crystal  symmetry  system  theory  remark  mean outward relaxation of the nearest neighbours around the defect [Å]  greatest distance moved by any host atom [Å]
CsK2CoO2  I4/mmm  point defect V_O[0], 30-atom cell  r2SCAN meta-GGA  -  0.144  0.144
Cd4S3Se  Pm  point defect V_S[0] (site 3 of 3), 32-atom cell  HSE06 hybrid DFT  -  -0.245  0.747
Mg2Ir5ZnB2  P4/mbm  neutral B-on-Mg antisite, 40-atom cell  r2SCAN meta-GGA  -  -0.010  0.252
In3Ga5Se6S2  P3m1  neutral In vacancy (site 1 of 3), 48-atom cell  r2SCAN+D3(BJ)  -  -0.453  1.738
Pt5S4Se6  P-3m1  neutral S vacancy (site 2 of 2), 45-atom cell  r2SCAN+D3(BJ)  -  0.019  0.160
Sn3GeO5  P2_1  point defect V_Sn[0] (site 2 of 3), 36-atom cell  HSE06 hybrid DFT  -  0.300  0.706
Cd2Zn5S6Se  R3m  point defect Se_Zn[0] (site 1 of 5), 42-atom cell  HSE06 hybrid DFT  -  0.200  0.233
CaFe2Ni3  P6/mmm  neutral Fe vacancy, 36-atom cell  r2SCAN meta-GGA  -  -0.017  0.224
Sr3Rh2Cu  R-3c  point defect V_Sr[0], 24-atom cell  r2SCAN meta-GGA  -  0.219  0.940
TiGeO4  I4_1md  point defect V_Ge[0], 48-atom cell  r2SCAN meta-GGA  -  0.192  0.254
W3MoS5Te3  Cm  neutral W-on-Te antisite (site 3 of 3), 24-atom cell  r2SCAN+D3(BJ)  -  -0.150  0.160
TlO3Cl  R3m  point defect Cl_Tl[0], 35-atom cell  r2SCAN meta-GGA  -  0.363  0.504
Mo2CrPtN  P4/mmm  point defect Cr_Mo[0], 30-atom cell  r2SCAN meta-GGA  doubtful  -0.074  0.074
Cd3ZnSe2Te2  Pmm2  neutral Te vacancy (next to 2 Cd and 2 Zn), 32-atom cell  HSE06 hybrid DFT  -  -0.138  0.814
NdIrSi3  I4mm  point defect V_Nd[0], 25-atom cell  GGA-PBEsol  -  -0.031  0.072
Y3GeTe2  Immm  point defect V_Y[0] (site 2 of 2), 30-atom cell  r2SCAN meta-GGA  -  -0.011  0.087